DFT (PBEsol) run on rock-salt TiC, +3% (111) biaxial strain finished: lowest zone-centre optic mode frequency (negative when imaginary) = 465.2 1/cm